Relaxed structures from a DFT study of these cases:
- an O vacancy with added Cl near the interface of Al2O3 on cation-terminated In0.5Ga0.5As(001)
- an O vacancy near the interface of Al2O3 on cation-terminated In0.5Ga0.5As(001)

They can include metastable forms and reference structures, such as a clean host or a free molecule. Learned potentials proposed many of the starting structures, and made any amorphous part.

A periodic cell (Al58As48ClGa28H2In28O97, net moment 1 μB), relaxed in r2SCAN:
262
Lattice="11.849 0 0 0 11.7451 0 0.4268 0.5867 31.418" pbc="T T T"
In 6.542 5.631 0.021
In 0.474 0.111 0.069
Ga 9.107 3.136 0.102
O 7.898 10.602 0.135
Ga 2.678 3.309 0.243
In 11.446 6.607 0.281
In 6.15 0.065 0.459
Ga 2.926 9.171 0.865
Ga 8.992 9.279 0.857
As 4.404 4.739 1.511
As 7.669 1.811 1.659
As 10.277 4.709 1.661
As 7.555 7.467 1.747
As 1.703 1.665 1.827
As 1.571 7.464 1.829
As 10.57 10.778 1.891
As 4.446 10.628 2.008
In 0.074 3.219 3.121
In 5.947 3.269 3.075
Ga 9.044 0.368 3.225
Ga 3.131 6.079 3.187
Ga 8.908 6.073 3.243
In 6.025 8.963 3.286
In 0.11 9.112 3.317
Ga 3.033 0.347 3.395
As 1.72 4.632 4.629
As 7.666 10.539 4.62
As 4.493 1.795 4.713
As 10.337 1.837 4.712
As 7.549 4.624 4.688
As 4.363 7.586 4.728
As 10.329 7.566 4.668
As 1.717 10.542 4.79
In 6.067 0.243 6.13
In 0.129 6.123 6.114
Ga 8.995 9.071 6.12
In 11.917 0.305 6.157
Ga 3.071 3.214 6.15
Ga 8.952 3.226 6.181
In 6.005 6.129 6.165
Ga 3.059 9.075 6.225
As 1.705 1.748 7.612
As 7.625 1.722 7.638
As 4.415 4.663 7.636
As 10.358 4.681 7.608
As 1.686 7.593 7.641
As 7.621 7.623 7.593
As 10.343 10.535 7.604
As 4.454 10.551 7.63
Ga 8.996 0.248 9.086
Ga 3.063 0.272 9.072
In 6.025 3.2 9.101
In 11.945 3.2 9.087
Ga 3.061 6.128 9.089
Ga 9 6.165 9.052
In 6.034 9.068 9.094
In 11.93 9.074 9.092
As 1.676 4.693 10.549
As 7.643 4.707 10.524
As 4.453 7.565 10.547
As 1.685 10.555 10.537
As 4.421 1.728 10.552
As 10.37 1.703 10.553
As 10.351 7.589 10.566
As 7.639 10.522 10.555
Ga 3.052 9.041 11.936
In 6.052 0.27 12
Ga 3.042 3.217 11.976
Ga 9.019 3.236 11.96
Ga 8.988 9.048 12.028
In 11.946 0.242 12.071
In 6.077 6.147 12.064
In 11.941 6.131 12.069
As 7.644 1.81 13.406
As 4.434 10.474 13.371
As 1.68 1.804 13.47
As 4.436 4.646 13.452
As 10.367 4.621 13.528
As 1.704 7.643 13.481
As 10.325 10.488 13.512
As 7.691 7.578 13.576
Ga 3.092 11.994 14.737
Ga 8.976 0.34 14.858
In 5.976 3.137 14.936
Ga 3.055 6.111 14.873
In 6.076 9.143 14.921
In 11.866 8.964 15.023
In 11.965 3.22 15.087
Ga 9.074 6.077 15.074
As 1.614 10.709 16.196
As 4.496 1.473 16.32
As 4.462 7.593 16.329
As 7.456 10.851 16.323
As 10.374 1.609 16.478
As 7.647 4.466 16.455
As 1.813 4.707 16.46
As 10.453 7.453 16.637
Ga 2.872 9.065 17.42
Ga 9.354 9.756 17.413
Ga 3.073 2.908 17.616
In 6.123 6.13 17.676
In 0.397 0.474 18.017
Ga 8.882 2.84 17.99
In 0.467 6.183 18.217
O 1.518 8.004 18.17
In 6.076 0.462 18.278
Cl 7.696 7.92 18.383
O 1.608 2.139 18.562
O 7.854 1.541 18.935
O 4.339 3.336 18.948
H 9.641 3.745 18.998
O 2.815 10.017 19.103
O 8.732 10.393 19.197
O 3.37 6.024 19.515
O 4.32 0.716 19.599
Al 1.337 8.974 19.608
O 0.725 4.664 19.729
O 5.752 10.298 19.697
Al 4.546 4.821 19.838
O 6.045 5.799 19.788
O 11.502 9.398 19.883
Al 1.153 2.99 20.041
Al 7.318 9.55 19.975
O 11.689 11.83 19.99
Al 4.039 10.802 20.148
Al 10.229 10.73 20.185
O 11.8 7.013 20.479
Al 4.372 2.244 20.589
Al 8.038 1.501 20.75
O 11.485 2.555 20.826
O 6.289 2.2 20.913
Al 3.1 6.823 20.997
O 2.273 8.33 20.964
O 2.599 2.952 21.075
O 9.608 0.553 21.165
Al 0.461 5.547 21.219
Al 6.206 6.74 21.334
O 7.182 8.28 21.253
O 4.758 4.005 21.405
Al 11.007 8.371 21.351
O 9.551 9.573 21.408
O 8.576 3.127 21.507
Al 11.454 0.911 21.674
O 3.208 10.625 21.807
Al 10.308 3.319 21.946
Al 6.723 3.705 21.913
O 7.365 11.898 21.896
O 2.126 5.666 21.984
O 4.561 6.934 21.977
O 4.321 1.198 22.179
O 10.974 4.941 22.229
O 6.937 5.468 22.348
O 1.279 0.945 22.409
Al 3.069 4.087 22.444
O 9.907 7.423 22.487
Al 8.506 8.569 22.542
O 0.345 9.069 22.542
Al 2.167 9.259 22.478
Al 6.011 1.091 22.599
Al 9.006 11.508 22.828
Al 2.894 12.105 22.837
O 10.886 11.454 23.047
O 11.03 2.323 23.241
O 6.537 2.703 23.359
Al 10.298 6.051 23.495
O 1.624 3.758 23.621
O 2.9 8.108 23.64
O 4.168 4.76 23.702
O 8.578 9.982 23.702
Al 1.081 2.07 23.814
Al 3.827 6.569 23.808
Al 11.83 10.24 23.839
O 7.629 7.7 23.867
O 8.845 1.186 23.953
Al 7.275 6.003 24.046
O 1.818 10.346 24.079
O 8.964 5.191 24.236
O 6.192 0.46 24.369
O 2.823 1.296 24.372
O 11.772 6.373 24.448
Al 7.337 1.79 24.612
Al 1.201 5.122 24.737
O 5.309 6.818 24.726
Al 10.331 1.683 24.899
Al 8.199 8.947 25.127
Al 2.426 8.987 25.106
O 12.11 1.456 25.24
Al 5.056 4.642 25.241
O 6.815 4.784 25.242
O 2.65 5.953 25.26
O 11.042 9.563 25.254
O 6.376 9.549 25.402
O 9.499 7.573 25.572
Al 8.554 4.149 25.706
Al 11.424 7.777 25.719
O 10.257 3.363 25.777
Al 3.716 1.46 25.895
Al 5.42 8.16 25.897
Al 6.096 11.229 25.851
O 4.654 3.02 25.967
O 7.847 2.528 26.076
O 1.268 8.319 26.222
O 3.753 8.756 26.222
O 9.766 0.5 26.268
O 1.055 4.306 26.315
O 4.591 11.797 26.541
O 8.61 9.705 26.719
Al 10.304 10.511 26.714
Al 0.759 1.051 26.85
O 4.556 5.357 26.903
Al 2.642 5.106 27.026
O 2.415 1.488 27.132
Al 11.435 3.668 27.093
Al 9.399 6.648 27.067
O 11.164 6.561 27.06
O 6.594 7.469 27.084
O 12.114 11.177 27.073
O 6.964 12.054 27.201
O 8.743 5.038 27.257
Al 8.479 1.274 27.367
Al 2.621 8.095 27.605
Al 4.882 3.659 27.739
O 11.563 2.07 27.872
O 1.94 6.451 27.991
Al 5.621 6.328 28.129
Al 7.646 8.831 28.051
O 3.129 3.808 28.21
O 10.84 9.447 28.22
O 4.186 7.555 28.411
O 6.072 9.707 28.448
Al 5.438 12.097 28.36
O 4.937 2.086 28.468
O 8.826 2.657 28.543
O 6.291 4.609 28.476
Al 12.13 6.201 28.459
O 8.881 7.457 28.479
Al 12.228 10.414 28.63
Al 8.035 4.212 28.724
O 11.766 4.491 28.693
O 1.977 9.524 28.694
Al 3.104 1.952 28.766
O 9.255 12.038 28.812
Al 10.569 1.412 29.231
O 3.733 11.898 29.152
Al 5.208 8.56 29.437
Al 10.009 8.47 29.471
O 8.451 9.494 29.536
O 6.206 7.112 29.746
O 11.45 7.18 29.687
O 11.761 11.772 29.726
Al 3.041 10.471 29.769
Al 8.096 11.155 29.795
O 6.541 12.025 29.833
O 1.736 2.127 29.917
Al 0.653 3.532 30.026
O 8.343 4.746 30.436
O 10.905 2.674 30.573
O 4.193 9.376 30.59
H 4.138 3.246 30.685
O 1.506 4.649 31.068
O 10.477 8.813 31.188
O 2.15 10.776 31.252

A periodic cell (Al58As48ClGa28H2In28O97, net moment 1 μB), relaxed in r2SCAN:
262
Lattice="11.849 0 0 0 11.7451 0 0.4268 0.5867 31.418" pbc="T T T"
In 6.539 5.642 0.018
In 0.483 0.11 0.079
Ga 9.103 3.139 0.097
O 7.902 10.607 0.141
Ga 2.684 3.314 0.244
In 11.443 6.615 0.284
In 6.151 0.07 0.464
Ga 2.931 9.169 0.867
Ga 8.995 9.284 0.863
As 4.408 4.745 1.511
As 7.673 1.816 1.658
As 10.278 4.71 1.656
As 7.558 7.471 1.747
As 1.712 1.67 1.829
As 1.574 7.465 1.83
As 10.577 10.782 1.894
As 4.449 10.629 2.008
In 0.079 3.224 3.118
In 5.953 3.276 3.075
Ga 9.051 0.374 3.226
Ga 3.136 6.082 3.188
Ga 8.914 6.075 3.241
In 6.031 8.967 3.287
In 0.118 9.116 3.32
Ga 3.04 0.35 3.397
As 1.726 4.634 4.628
As 7.674 10.543 4.618
As 4.502 1.799 4.711
As 10.345 1.842 4.71
As 7.557 4.628 4.688
As 4.37 7.589 4.728
As 10.336 7.567 4.665
As 1.725 10.546 4.791
In 6.077 0.247 6.129
Ga 3.08 3.217 6.148
In 0.138 6.128 6.112
Ga 9.004 9.074 6.116
In 11.927 0.311 6.157
Ga 8.961 3.23 6.181
In 6.015 6.135 6.166
Ga 3.069 9.079 6.226
As 7.636 1.725 7.636
As 1.716 1.753 7.612
As 4.426 4.666 7.632
As 10.37 4.685 7.606
As 1.696 7.596 7.639
As 7.634 7.628 7.593
As 10.352 10.537 7.598
As 4.466 10.554 7.629
Ga 3.076 0.277 9.071
Ga 9.009 0.251 9.082
In 6.035 3.203 9.097
In 11.958 3.207 9.088
Ga 3.074 6.13 9.085
Ga 9.015 6.168 9.052
In 6.05 9.074 9.094
In 11.94 9.079 9.087
As 10.385 1.705 10.547
As 7.657 4.706 10.517
As 4.47 7.565 10.54
As 1.697 10.558 10.53
As 4.433 1.732 10.552
As 1.693 4.697 10.55
As 10.37 7.592 10.565
As 7.654 10.53 10.556
Ga 3.069 9.044 11.924
In 6.07 0.281 12.003
Ga 3.058 3.221 11.98
Ga 9.033 3.236 11.955
Ga 9.005 9.052 12.024
In 11.967 0.252 12.066
In 6.092 6.143 12.057
In 11.967 6.141 12.073
As 7.656 1.822 13.413
As 4.44 10.483 13.355
As 1.698 1.808 13.476
As 4.46 4.644 13.457
As 10.385 4.625 13.512
As 1.743 7.645 13.484
As 10.349 10.493 13.501
As 7.706 7.576 13.563
Ga 3.123 12.007 14.745
Ga 8.985 0.331 14.846
Ga 3.088 6.108 14.886
In 6.07 9.131 14.887
In 5.989 3.14 14.962
In 11.906 8.982 15.009
In 11.977 3.235 15.081
Ga 9.098 6.079 15.059
As 1.655 10.709 16.207
As 4.532 1.454 16.343
As 7.455 10.821 16.287
As 4.502 7.595 16.356
As 10.37 1.625 16.458
As 7.667 4.494 16.46
As 1.829 4.715 16.465
As 10.491 7.457 16.597
Ga 9.371 9.753 17.345
Ga 2.908 9.063 17.441
Ga 3.085 2.9 17.6
In 6.227 6.212 17.715
In 0.396 0.501 17.972
Ga 8.891 2.857 17.988
In 0.477 6.204 18.22
O 1.5 8.053 18.18
In 6.142 0.39 18.297
O 1.612 2.144 18.549
Cl 7.909 7.857 18.549
O 7.855 1.571 18.938
O 4.329 3.327 18.951
H 9.665 3.745 18.999
O 2.903 9.987 19.137
O 8.803 10.501 19.066
O 3.335 6.02 19.511
O 4.373 0.684 19.609
Al 1.352 9.031 19.615
O 0.709 4.66 19.719
Al 4.525 4.825 19.82
O 6.018 5.81 19.793
O 5.909 10.314 19.756
O 11.5 9.426 19.942
Al 1.15 2.99 20.029
O 11.694 11.856 19.952
Al 7.539 9.579 20.099
Al 10.23 10.772 20.137
Al 4.142 10.771 20.18
O 11.726 6.984 20.454
Al 4.375 2.236 20.573
Al 8.033 1.525 20.747
O 11.485 2.563 20.836
O 6.285 2.214 20.924
Al 3.054 6.809 20.996
O 2.219 8.315 20.972
O 9.602 0.552 21.146
O 2.59 2.935 21.07
Al 0.42 5.535 21.208
O 9.31 9.527 21.225
Al 6.155 6.738 21.346
O 7.104 8.259 21.314
Al 10.97 8.346 21.324
O 4.739 4.012 21.396
O 8.571 3.134 21.52
Al 11.454 0.908 21.655
O 3.23 10.597 21.822
Al 6.701 3.718 21.923
O 7.369 11.924 21.908
Al 10.302 3.317 21.958
O 2.082 5.649 21.978
O 4.508 6.914 21.983
O 4.316 1.197 22.175
O 10.942 4.948 22.242
O 1.27 0.922 22.407
Al 3.051 4.079 22.433
O 6.902 5.476 22.366
O 9.881 7.458 22.491
O 12.146 9.044 22.54
Al 2.14 9.246 22.483
Al 6.003 1.106 22.602
Al 8.437 8.542 22.553
Al 8.986 11.532 22.829
Al 2.895 12.092 22.824
O 10.862 11.409 22.982
O 11.022 2.305 23.244
O 6.526 2.713 23.37
Al 10.271 6.071 23.505
O 1.612 3.742 23.622
O 2.872 8.094 23.641
O 4.149 4.748 23.703
O 8.594 9.973 23.673
Al 1.076 2.052 23.811
Al 3.81 6.56 23.809
Al 11.802 10.224 23.828
O 7.623 7.699 23.914
O 8.843 1.188 23.966
Al 7.226 6.011 24.067
O 1.787 10.327 24.068
O 8.937 5.21 24.247
O 6.189 0.465 24.372
O 2.815 1.272 24.369
O 11.756 6.375 24.449
Al 7.33 1.795 24.618
Al 1.184 5.115 24.73
O 5.306 6.824 24.705
Al 10.322 1.698 24.917
Al 2.412 8.981 25.104
Al 8.213 8.959 25.131
O 12.1 1.444 25.239
Al 5.036 4.61 25.237
O 6.791 4.776 25.254
O 2.633 5.949 25.255
O 11.031 9.573 25.26
O 6.382 9.56 25.397
O 9.509 7.582 25.579
Al 8.54 4.158 25.71
Al 11.42 7.778 25.726
O 10.251 3.376 25.781
Al 3.705 1.443 25.895
Al 5.423 8.167 25.879
Al 6.094 11.234 25.856
O 4.641 3 25.97
O 7.845 2.533 26.078
O 1.259 8.322 26.23
O 3.749 8.75 26.211
O 9.762 0.508 26.279
O 1.045 4.303 26.313
O 4.586 11.789 26.546
O 8.609 9.716 26.721
Al 10.303 10.52 26.724
Al 0.751 1.05 26.852
O 4.543 5.349 26.89
Al 2.63 5.103 27.021
O 2.408 1.482 27.133
Al 11.428 3.674 27.101
O 11.161 6.556 27.065
Al 9.397 6.651 27.07
O 6.586 7.472 27.073
O 12.109 11.178 27.081
O 6.961 12.061 27.205
O 8.729 5.047 27.259
Al 8.473 1.284 27.379
Al 2.619 8.092 27.603
Al 4.871 3.657 27.741
O 11.556 2.071 27.872
O 1.936 6.449 27.989
Al 5.612 6.33 28.118
Al 7.639 8.836 28.05
O 3.119 3.805 28.207
O 10.836 9.449 28.224
O 4.182 7.553 28.408
O 6.063 9.711 28.441
Al 5.435 12.095 28.365
O 4.931 2.085 28.472
O 8.799 2.666 28.547
O 6.275 4.614 28.475
Al 12.128 6.202 28.465
O 8.875 7.465 28.477
Al 12.23 10.408 28.634
Al 8.019 4.221 28.727
O 11.765 4.492 28.699
O 1.978 9.52 28.695
Al 3.099 1.948 28.767
O 9.258 12.047 28.821
Al 10.587 1.399 29.242
O 3.73 11.896 29.154
Al 5.205 8.56 29.432
Al 10.003 8.474 29.474
O 8.445 9.5 29.534
O 6.207 7.115 29.736
O 11.446 7.183 29.69
O 11.769 11.766 29.732
Al 3.04 10.468 29.772
Al 8.099 11.161 29.802
O 6.54 12.023 29.837
O 1.731 2.125 29.918
Al 0.654 3.533 30.032
O 8.336 4.755 30.435
O 10.905 2.673 30.573
O 4.194 9.373 30.589
H 4.139 3.25 30.682
O 1.51 4.65 31.07
O 10.476 8.821 31.187
O 2.151 10.772 31.255

A periodic cell (Al58As48ClGa28H2In28O97, charge +1), relaxed in r2SCAN:
262
Lattice="11.849 0 0 0 11.7451 0 0.4268 0.5867 31.418" pbc="T T T"
In 6.55 5.619 0.036
In 0.49 0.085 0.111
Ga 9.091 3.102 0.084
O 7.921 10.617 0.128
Ga 2.684 3.289 0.237
In 11.45 6.607 0.307
In 6.16 0.065 0.447
Ga 2.943 9.169 0.897
Ga 9.002 9.283 0.854
As 4.408 4.729 1.511
As 10.278 4.687 1.648
As 7.673 1.804 1.669
As 7.571 7.469 1.748
As 1.723 1.666 1.84
As 1.581 7.462 1.851
As 10.577 10.771 1.909
As 4.472 10.633 2.018
In 0.09 3.226 3.122
In 5.96 3.276 3.083
Ga 9.061 0.374 3.241
Ga 3.15 6.078 3.198
Ga 8.928 6.071 3.239
In 6.053 8.969 3.296
In 0.128 9.116 3.339
Ga 3.061 0.354 3.406
As 1.739 4.633 4.641
As 7.691 10.543 4.64
As 4.515 1.805 4.729
As 10.364 1.846 4.72
As 7.57 4.634 4.693
As 4.388 7.592 4.735
As 10.344 7.567 4.679
As 1.741 10.553 4.8
In 6.098 0.259 6.141
In 0.156 6.136 6.119
Ga 9.024 9.079 6.141
In 0.102 0.323 6.169
Ga 3.098 3.226 6.166
Ga 8.983 3.244 6.183
In 6.039 6.147 6.175
Ga 3.089 9.088 6.229
As 7.662 1.746 7.643
As 1.734 1.765 7.638
As 4.45 4.682 7.646
As 10.387 4.699 7.62
As 1.715 7.606 7.645
As 7.656 7.629 7.623
As 4.482 10.568 7.638
As 10.375 10.558 7.62
Ga 3.106 0.292 9.089
Ga 9.034 0.286 9.095
In 0.129 3.231 9.101
In 6.072 3.229 9.104
Ga 3.098 6.153 9.09
Ga 9.044 6.173 9.084
In 6.069 9.096 9.1
In 11.968 9.093 9.094
As 1.727 10.565 10.549
As 10.4 1.749 10.581
As 4.48 1.756 10.561
As 1.722 4.721 10.562
As 7.685 4.711 10.567
As 4.488 7.591 10.553
As 10.396 7.616 10.588
As 7.668 10.569 10.556
In 6.112 0.32 12.027
Ga 9.052 3.249 12.034
Ga 3.108 3.253 11.971
Ga 3.103 9.067 11.952
Ga 9.014 9.095 12.009
In 11.994 0.277 12.057
In 6.114 6.18 12.063
In 12.011 6.174 12.084
As 1.775 1.802 13.444
As 4.479 10.521 13.384
As 7.706 1.787 13.516
As 4.493 4.679 13.472
As 1.784 7.673 13.529
As 10.348 10.538 13.491
As 10.415 4.698 13.553
As 7.685 7.677 13.559
Ga 3.159 12.017 14.782
Ga 3.174 6.168 14.926
Ga 9.042 0.284 14.979
In 6.017 3.171 14.97
In 12.031 3.199 14.988
Ga 9.077 6.212 15.013
In 11.936 9.084 14.961
In 6.073 9.21 14.965
As 1.651 10.757 16.25
As 4.581 1.48 16.374
As 10.514 1.626 16.445
As 7.684 4.638 16.367
As 1.88 4.666 16.379
As 4.515 7.688 16.469
As 7.46 10.824 16.509
As 10.487 7.621 16.572
Ga 2.787 9.076 17.544
Ga 3.101 2.898 17.619
In 6.37 6.377 17.748
Ga 8.879 9.293 17.725
Ga 9.119 3.133 17.751
In 0.458 6.094 18.016
In 0.481 0.523 18.106
O 1.484 7.904 18.228
In 6.067 0.592 18.521
O 1.611 2.245 18.622
O 8.094 1.888 18.685
H 9.961 4.064 18.69
O 4.365 3.32 18.92
Cl 8.38 7.366 18.93
O 2.587 10.013 19.178
O 8.556 10.36 19.344
O 4.04 0.76 19.575
O 3.389 5.877 19.621
Al 1.125 8.74 19.728
O 0.683 4.803 19.75
Al 4.704 4.793 19.806
O 6.04 5.979 19.794
O 5.58 10.382 19.808
O 11.316 9.436 19.853
O 11.565 11.893 20.016
Al 1.184 3.14 20.069
Al 3.841 10.839 20.142
Al 10.124 10.786 20.198
Al 8.255 1.756 20.42
O 6.503 1.438 20.618
Al 4.36 2.234 20.569
O 11.88 7.236 20.559
Al 7.134 10.047 20.589
O 11.506 2.641 20.827
Al 3.114 6.801 21.012
O 2.321 8.326 21.006
O 2.695 3.136 21.118
O 5.313 3.76 21.124
O 9.449 0.622 21.154
Al 0.416 5.706 21.226
O 8.605 3.305 21.331
Al 6.204 6.845 21.365
O 7.111 8.405 21.387
Al 10.917 8.492 21.43
O 9.525 9.742 21.585
Al 11.428 0.975 21.684
O 3.131 10.678 21.847
Al 10.338 3.419 21.935
Al 6.894 3.82 21.937
O 4.551 6.926 22.018
O 7.263 11.165 21.988
O 4.403 1.201 22.126
O 2.05 5.735 22.055
O 10.944 5.052 22.225
Al 6.125 0.809 22.382
O 1.286 1.05 22.356
O 6.963 5.558 22.364
O 9.843 7.471 22.494
O 0.333 9.126 22.544
Al 2.159 9.278 22.512
Al 2.804 4.148 22.582
Al 8.44 8.589 22.663
Al 2.92 0.465 22.779
Al 9.035 11.32 22.809
O 10.918 11.479 23.008
O 6.709 2.49 23.051
O 10.955 2.338 23.211
Al 10.239 6.117 23.544
O 4.149 4.72 23.56
O 1.45 3.777 23.679
O 2.888 8.119 23.68
Al 1.03 2.05 23.835
Al 3.791 6.569 23.77
O 8.832 1.035 23.876
O 8.679 9.907 23.877
Al 11.825 10.267 23.88
O 7.583 7.684 23.965
Al 7.223 5.998 24.091
O 1.784 10.335 24.149
O 8.928 5.177 24.238
O 2.787 1.366 24.324
O 6.169 12.138 24.273
Al 7.331 1.695 24.472
O 11.728 6.413 24.48
O 5.262 6.732 24.743
Al 1.105 5.149 24.81
Al 10.258 1.622 24.88
O 12.046 1.379 25.212
Al 4.965 4.678 25.213
O 6.742 4.681 25.158
O 2.651 5.86 25.223
Al 8.177 8.902 25.234
Al 2.405 8.985 25.154
O 11.046 9.557 25.289
O 6.347 9.514 25.427
O 9.491 7.542 25.606
Al 8.511 4.091 25.688
O 10.227 3.323 25.775
Al 11.402 7.789 25.786
Al 6.058 11.213 25.792
Al 3.682 1.465 25.866
O 7.833 2.447 25.932
O 4.574 3.045 25.926
Al 5.399 8.118 25.91
O 1.259 8.281 26.267
O 3.738 8.697 26.257
O 9.726 12.203 26.255
O 1.002 4.293 26.353
O 4.55 11.788 26.463
Al 10.273 10.487 26.746
Al 0.72 1.013 26.833
O 8.592 9.662 26.799
O 4.511 5.349 26.912
Al 2.614 5.058 27.048
O 2.374 1.466 27.096
Al 11.379 3.628 27.119
O 11.142 6.523 27.091
Al 9.378 6.604 27.098
O 6.569 7.424 27.089
O 12.084 11.15 27.107
O 8.667 5.014 27.225
O 6.925 12.014 27.165
Al 8.432 1.247 27.337
Al 2.611 8.05 27.646
Al 4.847 3.641 27.719
O 11.525 2.019 27.867
O 1.92 6.405 28.003
Al 7.624 8.784 28.112
O 3.099 3.763 28.211
Al 5.581 6.309 28.158
O 10.838 9.389 28.225
Al 5.434 12.068 28.341
O 4.91 2.049 28.408
O 8.646 2.638 28.464
O 6.224 4.598 28.49
Al 12.111 6.153 28.49
O 8.864 7.411 28.516
O 4.163 7.518 28.468
O 6.058 9.668 28.477
Al 12.229 10.348 28.643
Al 3.079 1.905 28.74
Al 7.96 4.199 28.719
O 11.722 4.446 28.715
O 1.978 9.481 28.724
O 9.259 12.025 28.799
O 3.724 11.858 29.113
Al 10.638 1.286 29.258
Al 10.006 8.432 29.494
Al 5.197 8.534 29.476
O 8.453 9.468 29.57
O 11.442 7.145 29.713
O 6.218 7.1 29.754
Al 3.043 10.449 29.788
Al 8.1 11.14 29.793
O 11.78 11.688 29.761
O 6.54 12.005 29.816
O 1.711 2.071 29.899
Al 0.636 3.482 30.034
O 8.323 4.72 30.423
O 10.881 2.609 30.553
O 4.195 9.363 30.62
H 4.137 3.221 30.672
O 1.503 4.602 31.056
O 10.498 8.813 31.196
O 2.175 10.774 31.276
